Calculations on a defect pair of a phosphorus-on-silicon substitution and the oxygen self-interstitial (P_Si–O_i) in quartz (silica) [P3_221] (net charge +1 e) with DFT (r2SCAN) yield a net Bader charge of one silicon atom located 3.1 Å from the centre of the defect of 3.23 e, a net Bader charge of one silicon atom located 3.2 Å from the centre of the defect of 3.23 e, a ⟨q_Bader⟩ over 2 O atoms at 3.3 Å from the defect centre of -1.61 e, a net Bader charge of one silicon atom located 3.4 Å from the centre of the defect of 3.23 e, a ⟨q_Bader⟩ over 2 O atoms at 3.6 Å from the defect centre of -1.62 e and a net Bader charge of one oxygen atom located 3.9 Å from the centre of the defect of -1.61 e.
With r2SCAN on r2SCAN+rVV10 geometries, we obtain for a surface Si atom (bonded to 3 Si, and to F of the adsorbate; 1.3 Å below the adsorbate-free surface's top heavy atom) beside reacted ClF3 (split into Cl (on Si) and 3 × F (on Si)) on Si(100)-(2×1), with one H on each dimer atom (coverage 0.85 per nm²) (remark: other products may be lower) a Bader effective charge of silicon in the ground state of 0.68 e and an atoms-in-molecules (AIM) charge on Si with the core vacancy present and its charge counted of -0.36 e.